In dangling bond (backed by two P and one O) with added H near the interface of Al2O3 on In-terminated InP(001), 0.4 Å below interface 1 on the InP side, top Al$_{2}$O$_{3}$/cation-terminated InP(001) interface by r2SCAN (remark: one site in one model; this method missed its lab check) → In–H interatomic distance, q = 0 1.724 Å, harmonic In-H stretch frequency at charge 0 1790 1/cm, anharmonic In–H stretch-mode frequency at charge state 0 1733 1/cm, harmonic In–D stretching frequency, charge state 0 1272 1/cm, anharmonic In–D stretching-mode wavenumber (q = 0) 1243 1/cm
In dangling bond (backed by two As and one O) with added H near the interface of HfO2 on In-terminated InAs(001), 0.2 Å below interface 1 on the InAs side, top HfO$_{2}$/cation-terminated InAs(001) interface by r2SCAN (remark: one site in one model; this method missed its lab check) → In–H interatomic distance, q = 0 1.724 Å, harmonic In-H stretch frequency at charge 0 1785 1/cm, anharmonic In–H stretch-mode frequency at charge state 0 1738 1/cm, harmonic In–D stretching frequency, charge state 0 1268 1/cm, anharmonic In–D stretching-mode wavenumber (q = 0) 1244 1/cm